First-principles data

single oxygen jump along O–Si⁴⁺–O at site 40 (123° and 128° Si–O–Si bridges) of amorphous SiO2 sample D
functional: HSE06 (VASP, on a learned potential's structure, repeats: 2x1x1)
ΔEf referenced to the same atom in the Si crystal: 3.72 eV

As hopping along O-Si⁴⁺-O at a Si(111)/SiO2 interface, model A (around 14: Si-O-Si 139° and 118°)
functional: r2SCAN (CP2K, on a learned potential's structure, spin orbit: False)
ΔEf referenced to the same atom in the Si crystal: 5.92 eV

Si hopping along Si⁰-Si²⁺-O at a Si(110)/SiO2 interface, model D (entry 25: Si-Si 2.35 Å, Si-O-Si 134°)
functional: PET-MAD (a learned potential)
ΔEf referenced to the same atom in the Si crystal: 2.56 eV
final-state energy relative to the initial state of the hop: 0.820 eV

beryllium moving along the O-Ge-O linkage formed by germanium substitution for Si⁴⁺ in model A of the amorphous SiO2 network (around site 135, Si-O-Si angles of 171° and 126°)
functional: HSE06 hybrid DFT
ΔEf referenced to the same atom in the Si crystal: -1.87 eV

C migration along the NH–Si⁴⁺–O pathway (NH in place of O) at the Si(110)/SiO2 interface under -3.5% strain (model B, around site 17, Si–O–Si bond angles of 136° and 130°)
functional: HSE06 hybrid DFT
ΔEf referenced to the same atom in the Si crystal: 2.56 eV

Li migration along O-Si⁴⁺-O at the Si(001)/SiO2 interface under -1.5% strain (model B, around site 12, Si-O-Si angles 138° and 133°)
functional: HSE06 (VASP, on a learned potential's structure, mesh: 2)
ΔEf referenced to the same atom in the Si crystal: -0.31 eV

H migration along O-Si⁴⁺-O at the Si(001)/SiO2 interface under +1.0% strain (model B, around site 30, Si-O-Si angles 153° and 157°)
functional: HSE06 (CP2K, on relaxed structures, cutoff ry: 1400, mesh: 1)
ΔEf referenced to the same atom in the Si crystal: 0.09 eV

Pt hopping along Si²⁺-O-Si⁴⁺ at a Si(110)/SiO2 interface, model D (across 30: Si-O-Si 163°) at +2.0% strain
functional: HSE06 (VASP, on a learned potential's structure, cutoff ev: 600, fock grid: Normal, mesh: 2)
ΔEf referenced to the same atom in the Si crystal: 2.06 eV

C migration along O-Si⁴⁺-O at the Si(001)/SiO2 interface under +4.0% strain (model B, around site 32, Si-O-Si angles 157° and 152°)
functional: HSE06 (VASP, on a learned potential's structure)
ΔEf referenced to the same atom in the Si crystal: 3.75 eV

Ge migration along the Si⁰-Si²⁺-O path at the Si(110)/SiO2 interface under -0.1% strain (model D, entry 25, Si-Si bond length 2.35 Å, Si-O-Si bond angle 134°)
functional: PET-MAD (a learned potential)
ΔEf referenced to the same atom in the Si crystal: 2.28 eV

P migration along the Si⁰-Si³⁺-O path at a rough Si(001)/SiO2 interface (entry 2, Si-Si bond length 2.27 Å, Si-O-Si angle 124°)
functional: HSE06 (VASP, on relaxed structures, arrangements: 3)
ΔEf referenced to the same atom in the Si crystal: 2.96 eV

Sb jump across site 6 (∠Si–O–Si = 131°) along Si³⁺–O–Si⁴⁺ in model A of the Si(110)–SiO2 interface
functional: r2SCAN (VASP, relaxed, arrangements: 3)
ΔEf referenced to the same atom in the Si crystal: 2.67 eV